{"compound": "ordered Ga₀.₂₅Al₀.₇₅N", "space_group": "R3̄m, no. 166", "system": "(112̄0)-oriented surface, thickness t = 4.4 Å", "method": "SevenNet-0 (machine-learned potential)", "surface formation energy [J m⁻²]": 2.98}
{"compound": "chalcopyrite CuTlSe₂", "system": "(110)-oriented surface, thickness t = 4.1 Å", "method": "MACE-MPA-0 (machine-learned potential)", "surface formation energy [J m⁻²]": 0.25}
{"compound": "intermetallic Fe₃Co₂Ni", "space_group": "Cmmm, no. 65", "system": "(010)-oriented surface, thickness t = 11.7 Å", "method": "PET-OMat-S (machine-learned potential)", "surface formation energy [J m⁻²]": 2.36}
{"compound": "Si₄CGe₃", "space_group": "Cm, no. 8", "system": "(010)-oriented surface, thickness t = 5.5 Å", "method": "PET-MAD-S 1.6 (machine-learned potential)", "surface formation energy [J m⁻²]": 1.06}
{"compound": "Na2S", "space_group": "Pnma", "system": "(010) surface, 4.3 Å film", "method": "DFT-LDA", "remark": "doubtful: it includes the strain energy of another functional's geometry", "surface formation energy [J m⁻²]": 0.38}
{"compound": "intermetallic TiAl₂", "space_group": "I4₁/amd, no. 141", "system": "(001)-oriented surface, thickness t = 12.0 Å", "method": "DFT (PBE)", "surface formation energy [J m⁻²]": 1.59}
{"compound": "Ti2CrN3", "space_group": "Immm", "system": "(001) surface, 4.4 Å film", "method": "PET-OMat-S (machine-learned potential)", "surface formation energy [J m⁻²]": 2.57}
{"compound": "Cu3Ti-type Cu₃Sn", "system": "(100)-oriented surface, thickness t = 4.3 Å", "method": "r2SCAN meta-GGA", "remark": "doubtful: it includes the strain energy of another functional's geometry", "surface formation energy [J m⁻²]": 0.97}
{"compound": "B2 nickel monoaluminide", "space_group": "Pm3̄m, no. 221", "system": "(110)-oriented surface, thickness t = 8.1 Å", "method": "AM05", "remark": "doubtful: it includes the strain energy of another functional's geometry", "surface formation energy [J m⁻²]": 2.01}
{"compound": "ordered In₀.₇₅Ga₀.₂₅N", "space_group": "Cm, no. 8", "system": "(010)-oriented surface, thickness t = 3.4 Å", "method": "optB88-vdW", "remark": "doubtful: it includes the strain energy of another functional's geometry", "surface formation energy [J m⁻²]": 1.35}
{"compound": "B19 WIr", "space_group": "Pmma, no. 51", "system": "(001)-oriented surface, thickness t = 19.4 Å", "method": "DFT (PBEsol)", "remark": "doubtful: it includes the strain energy of another functional's geometry", "surface formation energy [J m⁻²]": 2.84}
{"compound": "CsAsF6", "space_group": "R-3", "system": "(11-20) surface, 11.1 Å film", "method": "DFT (PBEsol)", "surface formation energy [J m⁻²]": 0.11}
{"compound": "B20 AuBe", "system": "(001)-oriented surface, thickness t = 7.0 Å", "method": "DFT (PBE)", "remark": "doubtful: it includes the strain energy of another functional's geometry", "surface formation energy [J m⁻²]": 1.48}
{"compound": "CdZnO2", "space_group": "Pmn21", "system": "(010) surface, 18.3 Å film", "method": "DFT (PBEsol)", "surface formation energy [J m⁻²]": 2.14}
{"compound": "K2PtC2", "space_group": "P-3m1", "system": "(11-20) surface, 5.1 Å film", "method": "DFT (PBEsol)", "surface formation energy [J m⁻²]": 0.31}
{"compound": "intermetallic TaMo₂", "space_group": "Cmcm, no. 63", "system": "(001)-oriented surface, thickness t = 6.7 Å", "method": "MACE-MPA-0 (machine-learned potential)", "surface formation energy [J m⁻²]": 2.89}
{"compound": "nickelous oxide", "space_group": "P4₂/mmc, no. 131", "system": "(101)-oriented surface, thickness t = 12.1 Å", "method": "rigid-ion Morse (force field)", "surface formation energy [J m⁻²]": 0.92}
{"compound": "hexagonal close-packed elemental rhodium", "system": "(0001)-oriented surface, thickness t = 4.4 Å", "method": "DFT (PBEsol)", "surface formation energy [J m⁻²]": 2.35}
{"compound": "ordered AlP₀.₅Sb₀.₅", "space_group": "P3m1, no. 156", "system": "(112̄0)-oriented surface, thickness t = 4.1 Å", "method": "DFT (PBE)", "remark": "doubtful: it includes the strain energy of another functional's geometry", "surface formation energy [J m⁻²]": 0.45}
{"compound": "hexagonal close-packed lutecium", "system": "(101̄0)-oriented surface, thickness t = 12.2 Å", "method": "DFT (PBE)", "surface formation energy [J m⁻²]": 1.06}
{"compound": "intermetallic Zr₂GaBi", "space_group": "Amm2, no. 38", "system": "(010)-oriented surface, thickness t = 5.9 Å", "method": "DFT (PBE)", "remark": "doubtful: it includes the strain energy of another functional's geometry", "surface formation energy [J m⁻²]": 1.39}
{"compound": "Zr₂CSn MAX phase", "space_group": "P6₃/mmc, no. 194", "system": "(112̄0)-oriented surface, thickness t = 5.0 Å", "method": "r2SCAN meta-GGA", "remark": "doubtful: it includes the strain energy of another functional's geometry", "surface formation energy [J m⁻²]": 1.98}
{"compound": "BiCuSeO", "space_group": "P4/nmm, no. 129", "system": "(100)-oriented surface, thickness t = 5.9 Å", "method": "MACE-MPA-0 (machine-learned potential)", "surface formation energy [J m⁻²]": 0.40}
{"compound": "InGaAlP3", "space_group": "Imm2", "system": "(010) surface, 7.9 Å film", "method": "DFT (PBEsol)", "surface formation energy [J m⁻²]": 0.83}
{"compound": "tantalum titanium silicide (TaTiSi₂)", "space_group": "Cmmm, no. 65", "system": "(100)-oriented surface, thickness t = 3.6 Å", "method": "PW91", "remark": "doubtful: it includes the strain energy of another functional's geometry", "surface formation energy [J m⁻²]": 1.99}
{"compound": "ZnGeN2", "space_group": "R3m", "system": "(11-20) surface, 4.8 Å film", "method": "DFT (PBEsol)", "surface formation energy [J m⁻²]": 1.46}
{"compound": "intermetallic CoCuAl", "space_group": "I4mm, no. 107", "system": "(110)-oriented surface, thickness t = 4.0 Å", "method": "DFT (PBEsol)", "surface formation energy [J m⁻²]": 1.91}
{"compound": "ordered Ta₀.₅Nb₀.₅P", "space_group": "P6̄m2, no. 187", "system": "(112̄0)-oriented surface, thickness t = 5.0 Å", "method": "DFT (PBE)", "surface formation energy [J m⁻²]": 2.30}
{"compound": "ordered Si₀.₅Ge₀.₅O₂", "space_group": "Cmmm, no. 65", "system": "(100)-oriented surface, thickness t = 9.2 Å", "method": "MACE-MPA-0 (machine-learned potential)", "surface formation energy [J m⁻²]": 1.20}
{"compound": "scandium gallium nitride (Sc₂GaN₃)", "space_group": "P3̄m1, no. 164", "system": "(101̄0)-oriented surface, thickness t = 10.9 Å", "method": "revTPSS", "remark": "doubtful: it includes the strain energy of another functional's geometry", "surface formation energy [J m⁻²]": 2.88}
{"compound": "ordered Sr₀.₅Ca₀.₅TiO₃", "space_group": "I4̄2m, no. 121", "system": "(100)-oriented surface, thickness t = 8.1 Å", "method": "r2SCAN meta-GGA", "surface formation energy [J m⁻²]": 1.17}
{"compound": "fluorite-type lanthanum dihydride", "system": "(311)-oriented surface, thickness t = 10.1 Å", "method": "WC", "surface formation energy [J m⁻²]": 1.39}